| formula | space group | system | theory | result |
|---|---|---|---|---|
| YInI6 | C2, no. 5 | - | HSE06+D3 | atomic volume 43 Å3/atom |
| Mg2VRh5B2 | P4/mbm, no. 127 | Fe on the vanadium site (Fe_V), 1 in every 4 substituted | r2SCAN+rVV10 | substitution energy E_sub 0.3 eV |
| CoPtSe4 | P2/m, no. 10 | nanosheet, layer number N = 1 | r2SCAN+rVV10 | energy of cleavage 0.7 J m⁻² |
| Ta4Mo(0001) | R-3m, no. 166 | film 14.1 angstroms in thickness | DFT-r2SCAN | electron work function 3.6 eV |
| Ra2LuSbO6 | Fm-3m, no. 225 | - | DFT-PBEsol | GH 89.02 GPa; VRH-averaged elastic modulus E 221.1 GPa; elastic constant C11 269.8 GPa; elastic constant C12 79.06 GPa |
| CoVO4(001) | C2/m, no. 12 | film 11.8 angstroms in thickness | DFT-r2SCAN | computed minimum direct band gap 0.640 eV |
| Sr2Au4Al3Ge | P-4m2, no. 115 | Ga on the Ge site (Ga_Ge), 1 in every 4 substituted | DFT-r2SCAN | length of lattice vector a 4.499 Å; unit-cell edge length c 10.49 Å; ⟨d⟩ from the doped site to its 4 NNs 2.636 Å; volume change per atom -0.206 % |
| Ge6SSe3Te2 | P3m1, no. 156 | neutral S-on-Se antisite (S_Se) (site 2 of 3), 36-atom simulation cell | DFT-HSE06 | computed largest Eg near the Fermi energy 0.704 eV; computed energy gap between occupied and unoccupied states 0.704 eV |
| ScTe | P4/nmm, no. 129 | - | DFT-HSE06 | computed band gap 0.0 eV |
| BaPt2P3 | P2_1/c, no. 14 | Au on the Pt site (Au_Pt) (site 2 of 3), 1 in every 8 substituted | DFT-r2SCAN | length of lattice vector a 8.421 Å; unit-cell edge length b 5.805 Å; unit-cell edge length c 11.72 Å; ⟨d⟩ from the doped site to its 4 NNs 2.480 Å; volume change per atom 0.787 % |
| Al2TeSe4(101) | I4/m, no. 87 | film 9.7 angstroms in thickness | DFT-HSE06 | computed band gap 2.3 eV |
| TiNb(110) | Pm-3m, no. 221 | film 18.2 angstroms in thickness | DFT-r2SCAN | DOS near EF (about ±0.2 eV) 1.700 states/eV per atom |